Calculated properties

rhombohedral SmOF; DFT-r2SCAN; ν of the strongest IR band 402 cm⁻¹; IIR of the strongest band 581 km/mol; combined IR intensity of all vibrational modes 1620 km/mol; highest LO frequency of the IR-active modes 566 cm⁻¹
Y2CuGe4O12 (P-1); r2SCAN and HSE06; ν of the strongest IR band 757 cm⁻¹; IIR of the strongest band 1993 km/mol; combined IR intensity of all vibrational modes 12464 km/mol; highest LO frequency of the IR-active modes 908 cm⁻¹
SnBrCl (No. 62); r2SCAN+rVV10 and r2SCAN; ν of the strongest IR band 48 cm⁻¹; IIR of the strongest band 306 km/mol; combined IR intensity of all vibrational modes 741 km/mol; highest LO frequency of the IR-active modes 248 cm⁻¹
UO2Br (No. 63); r2SCAN+rVV10 and HSE06; ν of the strongest IR band 452 cm⁻¹; IIR of the strongest band 3029 km/mol; combined IR intensity of all vibrational modes 5856 km/mol; highest LO frequency of the IR-active modes 805 cm⁻¹
NiAs2O4 (No. 135); r2SCAN+U and HSE06; ν of the strongest IR band 454 cm⁻¹; IIR of the strongest band 1722 km/mol; combined IR intensity of all vibrational modes 4620 km/mol; highest LO frequency of the IR-active modes 800 cm⁻¹
Na2BeB2O5 (No. 15); DFT-r2SCAN; ν of the strongest IR band 1187 cm⁻¹; IIR of the strongest band 1879 km/mol; combined IR intensity of all vibrational modes 6696 km/mol; highest LO frequency of the IR-active modes 1517 cm⁻¹
tetragonal Na3SbS4; DFT-r2SCAN; ν of the strongest IR band 196 cm⁻¹; IIR of the strongest band 590 km/mol; combined IR intensity of all vibrational modes 1866 km/mol; highest LO frequency of the IR-active modes 402 cm⁻¹
CoSbS (No. 61); DFT-r2SCAN; ν of the strongest IR band 212 cm⁻¹; IIR of the strongest band 159 km/mol; combined IR intensity of all vibrational modes 859 km/mol; highest LO frequency of the IR-active modes 367 cm⁻¹
AsPO4 (No. 62); r2SCAN+rVV10 and r2SCAN; ν of the strongest IR band 904 cm⁻¹; IIR of the strongest band 1560 km/mol; combined IR intensity of all vibrational modes 5231 km/mol; highest LO frequency of the IR-active modes 1268 cm⁻¹
SrZn(SeO4)2 (No. 148); DFT-r2SCAN; ν of the strongest IR band 853 cm⁻¹; IIR of the strongest band 1906 km/mol; combined IR intensity of all vibrational modes 5011 km/mol; highest LO frequency of the IR-active modes 915 cm⁻¹
BiCrO3 (C2/c); r2SCAN+U and HSE06; ν of the strongest IR band 394 cm⁻¹; IIR of the strongest band 769 km/mol; combined IR intensity of all vibrational modes 5193 km/mol; highest LO frequency of the IR-active modes 677 cm⁻¹
BaSnV2O8 (No. 12); DFT-r2SCAN; ν of the strongest IR band 751 cm⁻¹; IIR of the strongest band 3257 km/mol; combined IR intensity of all vibrational modes 9920 km/mol; highest LO frequency of the IR-active modes 993 cm⁻¹
chalcopyrite CuAlS2; DFT-r2SCAN; ν of the strongest IR band 438 cm⁻¹; IIR of the strongest band 655 km/mol; combined IR intensity of all vibrational modes 1337 km/mol; highest LO frequency of the IR-active modes 492 cm⁻¹
BaIn2Si3O10 (P21/m); DFT-r2SCAN; ν of the strongest IR band 1015 cm⁻¹; IIR of the strongest band 1749 km/mol; combined IR intensity of all vibrational modes 11502 km/mol; highest LO frequency of the IR-active modes 1099 cm⁻¹
Zn2GeSiAs4 (I-4); DFT-r2SCAN; ν of the strongest IR band 384 cm⁻¹; IIR of the strongest band 423 km/mol; combined IR intensity of all vibrational modes 1304 km/mol; highest LO frequency of the IR-active modes 391 cm⁻¹
BaSrAuBi (F-43m); r2SCAN+rVV10 and r2SCAN; ν of the strongest IR band 93 cm⁻¹; IIR of the strongest band 648 km/mol; combined IR intensity of all vibrational modes 688 km/mol; highest LO frequency of the IR-active modes 115 cm⁻¹
CaCu(SeO3)2 (C2/c); r2SCAN and HSE06; ν of the strongest IR band 646 cm⁻¹; IIR of the strongest band 1775 km/mol; combined IR intensity of all vibrational modes 5274 km/mol; highest LO frequency of the IR-active modes 877 cm⁻¹
La3BiO4Se3 (No. 38); DFT-r2SCAN; ν of the strongest IR band 256 cm⁻¹; IIR of the strongest band 2697 km/mol; combined IR intensity of all vibrational modes 9465 km/mol; highest LO frequency of the IR-active modes 499 cm⁻¹
HfSnO4 (No. 119); DFT-r2SCAN; ν of the strongest IR band 539 cm⁻¹; IIR of the strongest band 3098 km/mol; combined IR intensity of all vibrational modes 5442 km/mol; highest LO frequency of the IR-active modes 763 cm⁻¹
Y6SeO12 (No. 148); DFT-r2SCAN; ν of the strongest IR band 411 cm⁻¹; IIR of the strongest band 6407 km/mol; combined IR intensity of all vibrational modes 16081 km/mol; highest LO frequency of the IR-active modes 664 cm⁻¹
BaGaAlSe4 (No. 125); r2SCAN+rVV10 and r2SCAN; ν of the strongest IR band 241 cm⁻¹; IIR of the strongest band 561 km/mol; combined IR intensity of all vibrational modes 1569 km/mol; highest LO frequency of the IR-active modes 411 cm⁻¹
BaAg2O2 (No. 141); DFT-r2SCAN; ν of the strongest IR band 493 cm⁻¹; IIR of the strongest band 767 km/mol; combined IR intensity of all vibrational modes 2091 km/mol; highest LO frequency of the IR-active modes 570 cm⁻¹
V(CO3)2 (No. 14); r2SCAN+U and HSE06; ν of the strongest IR band 1295 cm⁻¹; IIR of the strongest band 5070 km/mol; combined IR intensity of all vibrational modes 18225 km/mol; highest LO frequency of the IR-active modes 1664 cm⁻¹
Ba7Ti2Nb4O21 (R-3m); DFT-r2SCAN; ν of the strongest IR band 130 cm⁻¹; IIR of the strongest band 8393 km/mol; combined IR intensity of all vibrational modes 45424 km/mol; highest LO frequency of the IR-active modes 857 cm⁻¹